- solid Cd(C17H29)2 (C17H29 has SMILES CC(C)(C)c1cc(C(C)(C)C)[c-](C(C)(C)C)c1), molecular crystal, space group P21/c, Z = 2 in the primitive cell: rev-vdW-DF2 average Cd-C bond distance 2.224 Å, smallest intermolecular H–H separation 2.17 Å, intermolecular d_min(C···H) 2.86 Å, smallest intermolecular C–C separation 3.60 Å
- wurtzite AlN (P6_3mc, no. 186), scandium on the aluminum site adjacent to a missing nitrogen atom, charge 0, spin 1/2, about Cs symmetry, nucleus: Al with 3 N at 1.88 to 1.90 Å, 2.93 Å from the atom with the most spin: HSE06 quadrupole coupling constant CQ(²⁷Al) 10.7 MHz, quadrupole asymmetry parameter 0.32, Voronoi atomic spin population ρ 0.042 electrons, s contribution to the site's PAW-sphere spin magnetisation -0.004 electrons, integrated p spin density inside the atomic PAW sphere -0.003 electrons, d-orbital spin population in the atom's PAW sphere 0.006 electrons
- amorphous 1:1:4 indium-gallium-zinc oxide, O atom (bonded to 1 In, 1 Ga and 1 Zn; 2.81 Å from the defect) at an O vacancy holding one H (charge +1; as H on metal; the missing O was bonded to 1 In and 3 Zn; nearest metals Zn at 1.8 Å, Zn at 1.8 Å, Zn at 2.0 Å, In at 2.4 Å and Ga at 3.6 Å): HSE06 on r2SCAN geometries (remark: such values missed their lab check; a learned potential made the glass) ¹⁷O C_Q 5.17 MHz
- amorphous indium-zinc oxide (1:1 In:Zn), O atom (bonded to 3 In and 1 Zn; 2.71 Å from the defect) at an O vacancy holding two H (charge 0; as two H on metals; the missing O was bonded to 3 In; nearest metals In at 1.9 Å, In at 2.3 Å, In at 2.4 Å, Zn at 3.2 Å and Zn at 3.3 Å): HSE06 on r2SCAN geometries (remark: such values missed their lab check; a learned potential made the glass; includes a lasting rearrangement of the glass; the sign means little, as η is near 1) ¹⁷O C_Q -1.82 MHz
- MoN (Pnma, no. 62), sulfur interstitial defect, alternative low-energy site, S kicks out a host N atom and occupies its site, coordinated by 6 Mo and 6 N, 0.06 Å from the nearest ideal N position, with host N displaced off-lattice: PBEsol on rescaled r2SCAN geometries (remark: not checked against measurements; the small cell strains the interstitial, raising its energy) ΔE without ZPE vs. the lowest-energy r2SCAN site (S next to 6 Mo and 7 N, host N off-lattice) 0.36 eV
- hydroxyl-terminated α-Al2O3(0001) at a bridging OH coverage of 15.3 nm⁻², C atom (in C2H5Al; bonded to 2 H, C and Al) of the adsorbed product of the step O-H* + O-AlEt2* → (O)2AlEt* + C2H6 (earlier: AlEt3 monomer binds at O-H and loses Et as C2H6), coverage = 0.73/nm2: PBEsol ΔSCF on r2SCAN+rVV10 geometries (remark: not checked against measurements; the product may have lower forms) C 1s binding energy shift relative to C bonded to 2 H, C and Al in gas-phase triethylaluminum -1.55 eV
- MoCp2Cl2 adsorbed on Mo(110) precovered with 9.1 O per nm², cell cross-section 1.75 nm^2: rev-vdW-DF2 nearest surface Mo distance from adsorbate Cl 2.57 Å, largest Mo-C bond length inside the adsorbate 2.39 Å, r_max(C–C), adsorbate-internal bonds 1.44 Å, largest Mo-Cl bond length inside the adsorbate 2.61 Å
- Br-adsorbed Si(111) (θ = 3.9 Br/nm², clean starting surface: 2×2 with adatoms and rest atoms), 1.53 nm^2 surface supercell: rev-vdW-DF2//r2SCAN+rVV10 (remark: r2SCAN+rVV10 missed its lab check on level shifts) vacuum level shift relative to the unmodified surface, referenced to the electrostatic potential deep in the slab 0.43 eV
- reaction Ru(CH2CHCH2)2(cod)* → Ru(CH2CHCH2)2* + cod* on Ru(0001) precovered with 7.5 O per nm², 1.59 nm² cell, cod: 1,5-cyclooctadiene: harmonic transition-state theory on RPBE//rev-vdW-DF2 (remark: may be too fast, as any rise to the separated fragments isn't counted) base-10 logarithm of the reaction probability per incident gas molecule at 300 °C, if not blocked by the layer -23.7
- first transition state in the aqueous oxidation of the Si-Si bond of SiF3-SiH2F (a cluster model of silicon) by H2O2, 3 further explicit waters, etchant at 1 mol/L, multistep oxidation; at this point: Si-O forms: ωB97M-V/SMD//B3LYP-D4 Wiberg bond order (WBO) of the silicon–silicon bond to the leaving group 0.89, intrinsic atomic orbital partial charge on the central silicon atom 1.64 e, IAO charge q(Si) of the leaving atom 0.88 e
- H-terminated Ge(111) except at the reaction site, reaction F* + H* → HF(g) (recombinative desorption) at two neighbouring top atoms (Ge-F and Ge-H), periodic surface cell, 1.25 nm²: HSE06-D3(BJ)//r2SCAN+rVV10 (remark: not checked against measurements) energy of reaction to the separated products 1.93 eV, energy change of reaction up to the adsorbed products 1.56 eV, desorption energy of the gas-phase product 0.37 eV
- GaF3 (bulk) (R-3c), etch reaction GaF3(s) + 2 H2O(g) → GaF(OH)2(g) + 2 HF(g): RPBE//r2SCAN+rVV10 (remark: only r2SCAN+rVV10 has a lab check's verdict) energy of the overall reaction per atom removed 1.55 eV
- a-SiOCN (11 at.% H, Si40O40N18C10H14 supercell), reaction Si-N + CH3OH → Si-OCH3 + H-N of one molecule with one Si-N bond, cleavage of one typical 1.74 Å bond between the attacked Si (bonded to 2 O, 2 N) and N (bonded to 3 Si, at 107° and 124° to the cleaved bond): transition-state theory on r2SCAN+rVV10 (remark: not checked against measurements; the glass is a bond-switching model; no tunnelling or back reaction) log₁₀(k0/s⁻¹) at 900 °C, with the zero-point term absorbed into the prefactor k0 10.8
- near-interface Si dangling-bond defect backed by one Si and two O in SiO2 on Si(001) (model 2), 0.9 Å into the amorphous SiO2 from interface 1, total charge 0, reaction: Si-F → bare Si + F in a nearby bond: HSE06 + transition-state theory with a kT/h prefactor (remark: one path at one site in one model; a route with other bond changes is lower; not checked against measurements) lg kf at 125 °C, kf in s⁻¹ -26.7, lg kf at 400 °C, kf in s⁻¹ -10.3
- Al(CH3)3* ⟶ Al(CH3)2* + CH3* on Al/Sc-terminated Al3Sc(111) with a Cp areal density of 3.0 per nm², cell cross-section 2.03 nm^2: optB88-vdW//rev-vdW-DF2 (remark: this method puts whole depositions too far uphill; the surface itself rearranges; may include a further rebuilding of the surface) ΔrE for separately adsorbed species -0.37 eV
- otherwise H-covered 4H-SiC(11-20), band of the bend of SiH bonded to three C (mixed with the Si-C stretch of C bonded to four Si; the highest in wavenumber of 3 such; one mode per cell) at the reacting site after the step SiH4(g) → SiH3* + H* (at two bonded surface atoms (bare Si and bare C)), 1.1 nm² cell: rev-vdW-DF2 (remark: not checked against measurements; the product may have lower forms) IIR per cell (E ⊥ surface) 62 km/mol
- amorphous 3:2:1 indium-gallium-zinc oxide, Zn atom (neighbours O at 1.94, 1.96 and 2.04 Å; nearest metal Ga at 2.55 Å; 1.87 Å from the defect) at an O vacancy holding one H (charge 0; as H on metal; the missing O was bonded to 1 In, 1 Ga and 2 Zn; nearest metals Zn at 1.9 Å, Ga at 1.9 Å, Zn at 2.4 Å, In at 2.4 Å and Ga at 2.6 Å): HSE06 on r2SCAN geometries (remark: a learned potential made the glass; this form is never the stable one in HSE06) atomic s spin population ρs in the PAW sphere 0.046 electrons, p component of the local spin magnetization in the PAW sphere 0.057 electrons, d-orbital spin population in the atom's PAW sphere 0.022 electrons
- reaction O2* → 2 O* on Al/Cu-terminated θ-CuAl2(101): rev-vdW-DF2 (remark: it probably has a faster way to split) breaking O–O bond length in the transition state 1.69 Å, ν_imag of the transition state (magnitude, slab frozen) 375 1/cm, Bader charge on the adsorbate in the transition state (net) -1.86 e, zero-point energy contribution to the forward activation barrier -0.03 eV
- ZrCl4 on α-cristobalite SiO2 (101) with 4.9 Cl per square nanometre, molecular adsorption, coverage 0.61 nm⁻²: r2SCAN+rVV10 (remark: not checked against measurements) ΔE_ads (negative means binding) -0.39 eV
- reaction Si3H8* → SiH3SiH2* + SiH3* on Ni-terminated δ-Ni2Si(100) (axes b < a < c) precovered with 5.7 Cl per nm², cell cross-section 1.05 nm^2: harmonic transition-state theory on r2SCAN+rVV10//rev-vdW-DF2 (remark: the same calculation in rev-vdW-DF2 missed its lab check on clean surfaces' barriers; an adsorbed state may be short-lived; it may split as it lands; only an estimate, as no saddle converged) lg(k_fwd/s⁻¹) at 200 °C 5.1, lg(k_fwd/s⁻¹) at 300 °C 6.3, lg(k_fwd/s⁻¹) at 400 °C 7.1
- clean (-111)-oriented slab of monoclinic ZrO2, etch step *OH + *OH → *O + H2O(g) (H2O forming from OH and a neighbouring OH; once the site has reacted with 2 HF), 1.33 nm^2 surface supercell: transition-state theory on RPBE//r2SCAN+rVV10 (remark: not checked against measurements; the initial surface may have a lower form; the products lie above the transition state) base-10 logarithm of the rate constant over the barrier, in s⁻¹, at 25 °C -9.6, base-10 logarithm of the rate constant over the barrier, in s⁻¹, at 250 °C 0.3, base-10 logarithm of the rate constant over the barrier, in s⁻¹, at 600 °C 5.5
- bare CoSi2(111), ending in a Si-Co-Si trilayer, ordered monolayer of the phosphonic acid C8H19O3P (R-PO(OH)2 → RPO3H* + ½ H2, R = octyl), 4.1 molecules per nm², 2 per cell: r2SCAN+rVV10 on rev-vdW-DF2 geometries (remark: not checked against measurements) bare-surface work function Φ0 5.34 eV
- amorphous 2:1:1 indium-gallium-zinc oxide, In atom (bonded to 6 O; to 7 O without the defect; 2.42 Å from the defect) at interstitial H (charge -1; as a hydroxyl; nearest metals Ga at 2.2 Å, Zn at 2.3 Å, In at 2.4 Å, In at 3.0 Å and In at 3.0 Å): r2SCAN (remark: not checked against measurements; a learned potential made the glass; it may ionize in a larger cell; metals trap two of the electrons, and in HSE06 such forms are almost never as stable as charge +1; without the cell's charged background, about 0.2 eV higher per unit of positive charge; with the core hole its sign may differ) initial-state In 1s core-level binding energy shift relative to the In average in the defect-free film -0.29 eV, initial-state indium 1s core-electron binding energy minus that of the same atom without the defect 0.08 eV
- reaction Al(iPr-amd)(CH3)2* → Al(iPr-amd)(CH3)* + CH3* on Co(0001), iPr-amd: N,N'-diisopropylacetamidinate: harmonic transition-state theory on r2SCAN+rVV10//rev-vdW-DF2 (remark: the same calculation in rev-vdW-DF2 missed its lab check on barriers; its magnetic state may differ from rev-vdW-DF2's; no saddle, as the path falls straight to the products) lg(k_fwd/s⁻¹) at 200 °C 9.6, lg(k_fwd/s⁻¹) at 300 °C 9.5, lg(k_fwd/s⁻¹) at 400 °C 9.5, log10(k_rev/s⁻¹) at 300 °C, per site at unit coverages 3.2, log10 γ at 300 °C, γ = reaction probability per gas-surface collision 0.0
- beta-Ga2O3 (C2/m), In on Ga's site next to a vacancy of Ga, charge -1, spin 1, on the Ga site with 4 O at a mean 1.84 Å and the Ga site with 6 O at a mean 2.00 Å, about Cs symmetry, nucleus: Ga with 6 O at 1.97 to 2.00 Å, part of the defect, 3.78 Å from the atom with the most spin: HSE06 e²qQ/h for ⁶⁹Ga 11.0 MHz, quadrupole asymmetry parameter 0.52, Voronoi atomic spin population ρ -0.001 electrons
- NbB2 (P6/mmm, no. 191), interstitial gold (Au_i) diffusion: r2SCAN magnetic moment of the gold atom in the minimum-energy configuration 0 μB, ΔV_rel (ground state) 27.5 Å³, minimum Au-B distance in the ground state 2.05 Å, minimum Au-Nb distance in the ground state 2.63 Å
- hexagonal La2O3 (P-3m1, no. 164), carbon on the oxygen site, total magnetic moment 0 μB for q = +6 and 1 μB for q = +5, metastable configuration at q = +5: r2SCAN (remark: it has rearranged away from the named sites; one charge is never the lowest (negative U); an unsure charge correction; such values missed their lab check) reorganization energy in charge state +6, from the optimized geometry of charge state +5 0.98 eV, reorganization energy in charge state +5, from the optimized geometry of charge state +6 1.08 eV
- amorphous 2:1:3 indium-gallium-zinc oxide, In atom (bonded to 5 O; 3.50 Å from the defect) at interstitial H (charge -1; as H on metal; nearest metals Zn at 1.7 Å, Zn at 1.8 Å, Zn at 1.9 Å, Ga at 3.5 Å and In at 3.5 Å): LAK on r2SCAN geometries (remark: such values missed their lab check, which had only other elements; a learned potential made the glass; usually not the lowest form at this charge; includes a lasting rearrangement of the glass) C_Q(¹¹⁵In) 134 MHz
- glassy InGaZnO4, O atom (bonded to 1 In, 1 Ga and 2 Zn; 3.38 Å from the defect) at an O vacancy with one H 2.4 Å away (charge -1; as H on metal; the missing O was bonded to 3 In and 1 Ga; the metals nearest to the vacant site are Ga at 1.4 Å, In at 1.9 Å, In at 2.1 Å, In at 2.5 Å and Ga at 3.4 Å): r2SCAN (remark: not checked against measurements; a learned potential made the glass; it may ionize in a larger cell; metals trap two of the electrons, and in HSE06 such forms are almost never as stable as charge +1; without the cell's charged background, about 0.2 eV higher per unit of positive charge; with the core hole its sign may differ) initial-state O 1s core-level binding energy shift relative to the O average in the defect-free film 0.03 eV, initial-state oxygen 1s core-electron binding energy minus that of the same atom without the defect -0.01 eV
- Cl adsorbed on clean GaAs(110), coverage 3.0 nm⁻², 1.35 nm^2 surface supercell: r2SCAN+rVV10 (remark: a rebuilt layer, which a real surface needn't reach) ⟨q_Bader⟩ before modification, surface Ga sites taking up 1 added Cl 0.70 e, mean Bader charge of surface Ga bonded to 1 added Cl, after modification 0.89 e, average initial length of the Ga–As back bonds left unbroken by the modification, for surface Ga atoms that bond to 1 added Cl 2.438 Å, dbb(Ga–As), mean over intact back bonds, after modification, surface Ga bonded to 1 added Cl 2.431 Å
- antipolar orthorhombic (Pbca) ZrO2 with Lu on 6.25% of the cation sites and compensating vacancies on 1.56% of the O sites, clamped to the polar phase's (001) plane at +2% biaxial strain, in its own lowest orientation, one quasi-random Zr30Lu2O63 cell: PBEsol (remark: not checked against measurements) shortest cell edge in the pseudocubic setting 4.956 Å, intermediate pseudocubic lattice parameter 5.162 Å, length of the longest pseudocubic cell edge 5.366 Å
- Ti2N (P4_2/mnm, no. 136), P bound to the N vacancy, P at a site neighboring 6 Ti: r2SCAN (remark: not checked against measurements; the lowest interstitial has a host atom off its site, which may take a high barrier to reach; in the undisturbed crystal it would dissolve less, bind to vacancies more strongly and perhaps move faster) binding energy of interstitial phosphorus to the vacancy excluding ZPE (positive for attraction) 1.94 eV, binding energy Eb between the vacancy and the P interstitial (zero-point vibrations included, positive if binding is favourable) 1.94 eV